Calculated properties

At the r²SCAN+rVV10 with HSE06 band edges level, a MoS2(0001) (P63/mmc)/PbSe(111) (Fm-3m) heterostructure (remark: this method missed its lab check) shows a barrier height for electrons going from PbSe to MoS2 of 0.26 eV. According to r²SCAN+rVV10 with HSE06 band edges, a PbS(110) (Fm-3m)/ScNbO4(110) (P2/c) heterostructure (remark: this method missed its lab check) has a barrier height for electrons going from ScNbO4 to PbS of -1.38 eV. At the r²SCAN+rVV10 with HSE06 band edges level, a CaSb2O6(10-11) (P-31m)/TlI(010) (Cmcm) heterostructure shows a barrier height for electrons going from TlI to CaSb2O6 of -0.27 eV. At the r²SCAN+rVV10 with HSE06 band edges level, a BiOF(001) (P4/nmm)/Si3N4(10-10) (P63/m) heterostructure (remark: this method missed its lab check) shows a barrier height for electrons going from Si3N4 to BiOF of -3.02 eV.